Calculated properties

optB86b-vdW gives monoclinic Cu$_2$GeSb$_2$S$_6$ (No. 5) a net magnetization of 0.00 μB/atom.
DFT (r2SCAN) predicts that rhombohedral Ni$_2$CuSi$_2$ (nickel copper silicide) (No. 166) has a net magnetization of 0.00 μB/atom.
DFT (r2SCAN) gives trigonal NiSi$_9$ (nickel silicide) (No. 147) a net magnetization of 0.00 μB/atom.
r²SCAN+rVV10 gives triclinic Cs$_{18}$CrAs$_{14}$O$_4$I$_{10}$ (No. 1) a net magnetization of 0.00 μB/atom.
DFT (r2SCAN) predicts that rhombohedral MnIr$_2$Al$_4$ intermetallic (No. 166) has a net magnetization of 0.48 μB/atom.
r²SCAN+rVV10 predicts that hexagonal TiTa$_4$Se$_6$S$_2$ (No. 194) (remark: the magnetic order is undecided) has a net magnetization of 0.06 μB/atom.
r²SCAN+rVV10 gives hexagonal CrVTe$_4$ (chromium vanadium telluride) (No. 187) a net magnetization of 0.17 μB/atom.
r²SCAN+U+rVV10 gives CrTiF₈ (I4/mcm, #140) a net magnetization of 0.00 μB/atom.
DFT (r2SCAN) gives rhombohedral Co$_3$RhPt$_2$ intermetallic (No. 155) a net magnetization of 1.26 μB/atom.
r²SCAN+rVV10 predicts that MnRuSb2 (P-3m1) has a net magnetization of 0.00 μB/atom.
r²SCAN+rVV10 gives monoclinic HfP$_2$Se$_6$ (No. 5) a net magnetization of 0.00 μB/atom.
DFT (r2SCAN) predicts that orthorhombic Y$_4$B$_3$ (yttrium boride) (No. 51) (remark: the magnetic order is undecided) has a net magnetization of 0.25 μB/atom.
DFT (r2SCAN) gives hexagonal CsLiMgCl$_4$ (cesium lithium magnesium chloride) (No. 173) a net magnetization of 0.00 μB/atom.
r²SCAN+U+rVV10 gives monoclinic CrVF$_7$ (chromium vanadium fluoride) (No. 8) (remark: the magnetic order is undecided) a net magnetization of 0.22 μB/atom.
r²SCANh gives LaTiO2N (Pna21) a net magnetization of 0.00 μB/atom.
DFT (r2SCAN) predicts that SrZn2MoN4 (Pmn21) has a net magnetization of 0.00 μB/atom.